Calculated properties

Crystal, Case, Functional, Remark, Hf-177 isotropic HFCC [MHz], Axial hyperfine constant b of hafnium-177 with A∥ = a + 2b [MHz]
monoclinic hafnium dioxide, "pair made of a carbon dopant on an oxygen site and a fluorine interstitial, charge 0, spin 1/2, on the O site with 3 Hf at a mean 2.08 Å, about C1 symmetry, nucleus: Hf with 7 O at 2.09 to 2.27 Å and 1 C at 2.21 Å, 2.21 Å from the atom with the most spin", DD-PBE0 on HSE06 geometries, "a lower, rearranged state exists; the isotropic part lacks core polarization", -15.9, 0.47